DFT results

At the rev-vdW-DF2 level, the band of the rock of CH3 bonded to Si (mixed with the antisymmetric Si-C stretch of CH3 bonded to Si; the 2nd highest in wavenumber of 4 such; one mode per cell) at the reacting site after the step SiMe3Cl → SiMe3* + Cl* on bare α-Al2O3(0001) (1.4 nm² cell) (remark: such values missed their lab check in r2SCAN+rVV10; other bonds also changed, which the equation doesn't show; the product may have lower forms) shows a harm. freq. of 779 cm⁻¹. At the r2SCAN + T-matrix and Boltzmann transport level, a Fe_i center in α-Ge (1×10^20 uncharged defects per cm³, each with 2 unpaired electrons) (remark: this method missed its lab check; leaves out scattering by the defect's spin or reorientation; sensitive to a small gap between the defect's levels) shows a κ_lat(200 K) of 61.4 W/mK, a κ_lat(400 K) of 32.8 W/mK and a κ_lat(600 K) of 22.5 W/mK. According to r2SCAN+rVV10, the reaction O-H* + GeF4 → O-GeF3* + HF (first ligand exchange) on (-111) surface of monoclinic HfO2, hydroxylated with 2.3 terminal and 2.3 bridging OH per nm² (in-plane supercell area of 1.31 nm²) (remark: not checked against measurements) has an E_rxn (non-interacting reactants to non-interacting products) of -1.91 eV, a ΔE_rxn from separated reactants to products still adsorbed on the surface of -2.70 eV and a desorption energy of the gas-phase product of 0.79 eV. At the HSE06 level, the (F_O–V_Si) defect complex in tetragonal O4SiZr in I41/amd, #141 (charge 0, spin 1/2, about Cs symmetry, nucleus: Zr with 8 O at 2.14 to 2.20 Å, 2.16 Å from the atom with the most spin) (remark: the isotropic part is numerically unsure by about 3 MHz; the isotropic part lacks core polarization) shows an isotropic hyperfine parameter a for zirconium-91 of 4.10 MHz. According to DD-r2SCAN, the (C_Si–Mg_Si) defect complex in 4H-CSi (hk configuration on the Si sublattice, M = 2 μB (q = 0) and 1 μB (q = -1), metastable geometry in the -1 charge state) (remark: the spin is unsure; the carrier changes its orbital on the way; from an extrapolated curve; such barriers missed their lab check, and real ones can be far lower) has an Eb,n (classical, CC diagram, q = 0 before capture) of 2.44 eV. According to RPBE on rescaled r2SCAN geometries, a free-standing 1.95 nm thick (100) film of TiSi in Pnma (24 atomic layers, both faces Ti-terminated and cut 0.86 Å above the next Si layer) (remark: this method missed its lab check on elements' work functions) has a work function Φ of 2.81 eV. According to r²SCAN, cleavage through a sheet of Cd on Rh sites in the (111) plane of Rh in Fm-3m (4.0 Cd per nm² or 1 per 4 primitive cells of the plane, neutral cell, cut between atomic planes 2.19 Å apart) (remark: r2SCAN probably overstates the clean faces' magnetism) has an unrelaxed cleavage energy at full separation of 4.080 J/m². According to r2SCAN+rVV10, wurtzite AlN with 16.7% Zn and 16.7% Ti on the cation sublattice ((0001) layer under equibiaxial strain of 0%, one Al32Zn8Ti8N48 special quasi-random cell, domain-wall-free polarity inversion through the h-BN-like layered structure) (remark: not checked against measurements) has a ferroelectric switching barrier of 328.2 meV per formula unit, an end-point energy difference of the switching path (final minus initial) at fixed dopant arrangement of -2.4 meV per formula unit and a switched charge density along c divided by two (Ps) of 128.8 μC cm⁻².